When a substitutional Cr atom in C (Fd-3m) (charge state -1, 1 unpaired electron) is calculated with r²SCAN (remark: rough, as its electronic state depends on the k-points), the Cr–C distance to the 4 nearest C neighbors is 1.77 angstrom and the force constant k of the Cr–C stretch (4 nearest C atoms) is 28.1 eV/Å².